First-principles data

At the DFT (PBEsol) level, In2NSb (R3m) (-1.5% uniaxial strain along [11-20]) shows a density of states within about 0.2 eV of the Fermi energy of 0.366 states/eV per atom, a strain energy of 0.500 meV atom⁻¹ and a σ_uniaxial (tensile > 0) of -0.576 GPa.

At the PW91 level, HfMoN₂ (hafnium molybdenum nitride) (P3̄m1, #164) (remark: doubtful) shows a density of states within about 0.2 eV of the Fermi energy of 0.261 states/eV per atom.

At the DFT (PBEsol) level, CuGaSSe (P3m1) shows a density of states within about 0.2 eV of the Fermi energy of 0.243 states/eV per atom and an average Fermi velocity of 2.410 10⁵ m/s.

At the DFT (r2SCAN) level, TiAgAl₂ intermetallic (R3m, #160) shows a density of states within about 0.2 eV of the Fermi energy of 0.636 states/eV per atom and an average Fermi velocity of 2.982 10⁵ m/s.